{"compound": "monoclinic intermetallic Sr2Ir2Al3", "space_group": "C2/m, monoclinic", "method": "r²SCAN", "plasma energy ħω_p [eV]": 3.13, "rms band velocity at the Fermi level [×10⁵ m/s]": 4.07, "ρ_0 × λ [×10⁻¹⁶ Ω m²]": 22.1, "lowest plasma frequency ω_p [eV]": 2.09, "ħω_p (max) [eV]": 3.99, "resistivity–mean free path product along the best axis [×10⁻¹⁶ Ω m²]": 15.2}
{"compound": "tetragonal La4SnP2 (lanthanum tin phosphide)", "space_group": "I-42d, tetragonal", "method": "r2SCAN+rVV10", "plasma energy ħω_p [eV]": 1.76, "rms band velocity at the Fermi level [×10⁵ m/s]": 2.03, "ρ_0 × λ [×10⁻¹⁶ Ω m²]": 34.7, "lowest plasma frequency ω_p [eV]": 1.58, "ħω_p (max) [eV]": 2.08, "resistivity–mean free path product along the best axis [×10⁻¹⁶ Ω m²]": 27.5}